Cd₂HgSSe₂ (#156)
functional: DFT (r2SCAN)
calculated electronic band gap: 0.39 eV

Mg₂Cd₄S₃Se₃ (#156)
functional: DFT (r2SCAN)
calculated electronic band gap: 1.58 eV

Au₃PSe₄ (#121)
functional: DFT (r2SCAN)
calculated electronic band gap: 0.00 eV

LaMnRuP₂ (lanthanum manganese ruthenium phosphide) (#119)
functional: hybrid DFT (HSE06)
calculated electronic band gap: 0.00 eV

Sc6WO12 (R-3)
functional: HISS
calculated electronic band gap: 5.61 eV

GaAlN₂ (gallium aluminum nitride) (#156), under an applied pressure of 6 GPa
functional: HSE06@PBE
calculated electronic band gap: 4.47 eV

HfSnPtSe₆ (hafnium tin platinum selenide) (#146)
functional: HSEsol
calculated electronic band gap: 1.29 eV

NiAuAl₂ intermetallic (#160)
functional: hybrid DFT (HSE06)
calculated electronic band gap: 0.00 eV

TaCu₃ intermetallic (#225)
functional: HISS
calculated electronic band gap: 0.00 eV

SnPt₃S₄Se₂Te₂ (#1)
functional: rVV10
calculated electronic band gap: 0.00 eV

Ta4Au (I4/m)
functional: LDA (VWN)
calculated electronic band gap: 0.00 eV

CaBiSbTiO₆ (#146)
functional: r2SCAN+D3(BJ)-ATM
calculated electronic band gap: 2.74 eV

BeZnS₂ (beryllium zinc sulfide) (#156), -1% strain applied along the [11̄00] axis
functional: DFT (PBEsol)
calculated electronic band gap: 2.83 eV

YAu intermetallic (#63)
functional: hybrid DFT (HSE06)
calculated electronic band gap: 0.00 eV

AlB₂P₃ (#156), +1.5% strain applied along the [0001] axis
functional: LDA (VWN)
calculated electronic band gap: 0.00 eV

InSb (indium antimonide) (#136)
functional: HLE16
calculated electronic band gap: 0.00 eV
expt.: InSb (sphalerite, F-43m): band gap 0.17 eV (300 K, direct)

NaIrTe2 (P63/mmc), +1.5% biaxial strain in the (0001) plane, other dimensions held
functional: hybrid DFT (HSE06)
calculated electronic band gap: 0.97 eV

AlPSiS (#156)
functional: HSE06+D3(BJ)
calculated electronic band gap: 1.37 eV

KBiF₄ (potassium bismuth fluoride) (#123)
functional: hybrid DFT (HSE06)
calculated electronic band gap: 4.93 eV

Ba₃MoO₆ (barium molybdenum oxide) (#12), -0.75% equibiaxial strain in (001)
functional: hybrid DFT (HSE06)
calculated electronic band gap: 3.36 eV

Cs5HF4 (C2/m)
functional: DD-RSH-CAM+SOC
calculated electronic band gap: 6.80 eV

HgSn₃S₂Te₂ (#8)
functional: hybrid DFT (HSE06)
calculated electronic band gap: 0.00 eV

KZnP (potassium zinc phosphide) (#194), in the RbZnP lattice
functional: DFT (r2SCAN)
calculated electronic band gap: 0.91 eV

Sc₂ZnO₄ (scandium zinc oxide) (#160)
functional: hybrid DFT (HSE06)
calculated electronic band gap: 4.49 eV